Computed values

- trigonal Ge1 S2 Zn1 (space group P-3m1, No. 164): r2SCAN+rVV10 bulk modulus 36 GPa
- triclinic Ba3 Mo1 O9 Y2 (space group P-1, No. 2): r2SCAN calculated band gap 1.89 eV
- tetragonal Al3 Ru4 Ta1 (space group P4/mmm, No. 123), (113) slab: r2SCAN work function 4.46 eV
- trigonal Au1 O14 Re2 Sb1 Zn2 (space group P-31c, No. 163): r2SCAN+rVV10 shear modulus 32 GPa, Young's modulus 80 GPa
- double perovskite LiSr2OsO6, (101) slab: r2SCAN surface energy 0.73 J/m²
- TiCuAuIn (space group I-4m2): HSE06 (remark: the magnetic order is undecided) largest atomic moment 0.94 μB, magnetisation 0.00 T
- trigonal titanium dioxide (TiO2) (space group P-31m, No. 162): r2SCAN mean surface energy of the equilibrium shape 0.91 J/m², share of the equilibrium shape on its main form of face 61 %, flatness of the equilibrium shape 1.29, elongation of the equilibrium shape 1, sphericity of the equilibrium shape 0.94, formation energy of a 5 nm particle -3.187 eV per atom [lab value: TiO2 (rutile, P42/mnm): mean surface energy = 2.2 J/m² (calorimetry)]
- rhombohedral Ga2 Pt1 Rb1 (space group R-3m, No. 166), (0001) slab: r2SCAN+rVV10 surface energy 0.17 J/m²
- trigonal As1 Bi1 O6 Si1 (space group P312, No. 149), neutral O vacancy (VO), O-rich: r2SCAN defect formation energy 3.80 eV
- beta-divanadium nitride (space group P-31m, No. 162), (10-10) slab: r2SCAN work function 3.37 eV
- tetragonal As2 B1 Fe4 (space group I4/mcm, No. 140): a learned potential, on slabs that it relaxed and DFT didn't mean surface energy of the equilibrium shape, from slabs that a learned potential relaxed and DFT didn't 1.23 J/m², share of the equilibrium shape on its main form of face, from slabs that a learned potential relaxed and DFT didn't 63 %, flatness of the equilibrium shape, from slabs that a learned potential relaxed and DFT didn't 1, elongation of the equilibrium shape, from slabs that a learned potential relaxed and DFT didn't 1.5, sphericity of the equilibrium shape, from slabs that a learned potential relaxed and DFT didn't 0.87
- cubic Co15 Hf8 Sc9 (space group Fm-3m, No. 225): r2SCAN density 8.75 g/cm³, energy above competing phases 55 meV/atom, cohesive energy 5.25 eV/atom, states at Fermi level 0.46 per eV per atom
- AlSF (space group P42/mmc): PBEsol energy of formation -2.17 eV per atom
- tetragonal bismuth zinc oxyborate (Bi2ZnB2O7) (space group P-421m, No. 113): HSE06+D3 net moment 0.00 μB per atom
- TlMoS2 (space group P63/mmc): r2SCAN+rVV10 bulk modulus 57 GPa
- orthorhombic Cs2 Se5 Th2 (space group Cmc21, No. 36): r2SCAN+rVV10 energy of formation -1.89 eV per atom
- Cu7Se4 (space group Cmm2): r2SCAN net moment 0.00 μB per atom
- trigonal As2 Ca3 Mg2 Te2 (space group P-3m1, No. 164): r2SCAN+rVV10 bulk modulus 49 GPa
- tetragonal Cl1 P1 S2 Zn4 (space group I-42m, No. 121): derived from HSE06, and from the study of doping limits (r2SCAN, against HSE06's band edges) span between the two doping limits 0.47 eV
- Rh5IrAs3 (space group Amm2), (102) surface: BEEF-vdW, on RPBE's structures adsorption energy of H by BEEF-vdW -0.55 eV, adsorption energy of S by BEEF-vdW -2.04 eV, adsorption energy of H less that of S by BEEF-vdW 1.49 eV
- La4N2S3 (space group Pnnm): DD-r2SCANH with spin-orbit coupling calculated band gap 2.28 eV
- rhombohedral Cs3 Cu3 O8 Sb2 (space group R-3m, No. 166), (01-12) slab: r2SCAN surface energy 0.32 J/m²
- orthorhombic hafnium titanate (HfTiO4) (space group Pca21, No. 29): r2SCAN depth of the self-trapped hole's level 1.64 eV, hole self-trapping energy 0.61 eV
- orthorhombic As1 I1 Zn2 (space group Pna21, No. 33), (010) slab, against: water: HSE06, as a correction to r2SCAN+rVV10 ionisation energy by HSE06 5.75 eV, electron affinity by HSE06 3.43 eV